Calculated properties

Calculations on a sheet of MoS2 (double layer, interlayer rotation 180°, S at the Mo top site) with rev-vdW-DF2 yield an electron affinity χ of 4.45 eV.
Calculations on a sheet of InS (two layers, parallel, S over S) with r2SCAN+D3(BJ) yield an electron affinity χ of 4.54 eV.
Calculations on a sheet of WSeTe (two layers, parallel, Se over W) with HSE06@PBE (remark: doubtful) yield an electron affinity χ of 2.88 eV.
Calculations on a sheet of GaInTe2 with HSE06@PBE (remark: doubtful) yield an electron affinity χ of 3.62 eV.
Calculations on a sheet of Tl2O (two layers, parallel, Tl over Tl) with PBE+D3(BJ) yield an electron affinity χ of 4.01 eV.
Calculations on a sheet of In2SSe (double layer, interlayer rotation 180°, Se at the S top site) with r2SCAN+D4 (remark: doubtful) yield an electron affinity χ of 4.64 eV.
With rev-vdW-DF2, we obtain for a sheet of GeSSb2Te3 (remark: doubtful) an electron affinity χ of 4.46 eV.
With r2SCAN+rVV10, we obtain for a sheet of ZrSSe (two layers, turned 180°, S over S) (remark: doubtful) an electron affinity χ of 5.25 eV.
With LDA, we obtain for a sheet of Bi2Te3 (parallel-stacked bilayer, Te on top of Te) an electron affinity χ of 4.58 eV.
Calculations on a sheet of STeW (parallel bilayer, S-on-Te stacking) with optB86b-vdW (remark: doubtful) yield an electron affinity χ of 3.25 eV.
With r²SCAN, we obtain for a sheet of PbSe (two layers, parallel, Pb over a hollow) (remark: doubtful) an electron affinity χ of 5.93 eV.
With HSE06, we obtain for a sheet of Te2W (parallel bilayer, Te-on-W stacking) (remark: doubtful: the step to a band edge, which was taken from another method's bands, may not hold here) an electron affinity χ of 3.48 eV.
With revPBE+D3(BJ), we obtain for a sheet of CuI an electron affinity χ of 2.41 eV.
With PBE+D3(BJ), we obtain for a sheet of BiSbSeTe2 (double layer, interlayer rotation 180°, Te at the Se top site) (remark: doubtful) an electron affinity χ of 4.37 eV.
With LDA, we obtain for a sheet of GaInSeTe (double layer, interlayer rotation 180°, Te at the Se top site) (remark: doubtful) an electron affinity χ of 4.72 eV.
Calculations on a sheet of Bi2SSe2 with HSE06+D3(BJ) yield an electron affinity χ of 4.86 eV.